Within r2SCAN+rVV10, GeMn2Ta (Fm-3m, no. 225) is found to have a net magnetic moment μ of 1.3 μB/atom.
Co5Mo(10-10) (P-62m, no. 189) (slab thickness = 3.8 Å) was studied in DFT (LDA), where its net magnetic moment μ equals 1.0 μB/atom.